r²SCAN run on Rh2As in Fm-3m finished: density of states at the Fermi level = 0.34 per eV per atom